Calculations on Ga₂NiCa₂ in C2/m, #12 with r2SCAN yield a hyperbolic window width of 0.00 eV and an average interband dielectric loss factor ε″ over the 800–2500 nm band of 32. Calculations on BiHgSb in P2₁/m, #11 with r²SCAN+rVV10 yield a hyperbolic window width of 0.00 eV and an average interband dielectric loss factor ε″ over the 800–2500 nm band of 7.4.